DFT results

According to r2SCAN meta-GGA, ScNiRu (space group Imma) has a resistivity times mean free path along worst axis of 19.0 ×10⁻¹⁶ Ω m².